Computed values

When Hg5Al2Te8 [I-4m2] is calculated with HSE, the HSE06 Fermi surface complexity factor for electrons is 0.9, the minimum eigenvalue of the electron effective mass tensor at the HSE06 level is 0.10 m_e, the maximum eigenvalue of the electron effective mass tensor at the HSE06 level is 0.11 m_e, the minimum vertical separation between the two lowest conduction bands near the CBM (HSE06) is 0.45 eV, the assured N_v*K* for electrons (HSE06) is 0.9 and the assured HSE06 electron DOS effective mass is 0.09 m_e.